Computed values

Calculations on Ca2MgAg3Al4 (space group P-4m2) with r²SCAN yield a C_abs/V of a small sphere in water (400–700 nm) of 27 μm²/μm³ and a C_abs/V of a small sphere in water (700–1350 nm) of 3.8 μm²/μm³. With r²SCAN, we obtain for Ta₂ScSr₃O₉ (space group P3̄m1, trigonal) a C_abs/V of a small sphere in water (400–700 nm) of 2.4 μm²/μm³ and a C_abs/V of a small sphere in water (700–1350 nm) of 27 μm²/μm³.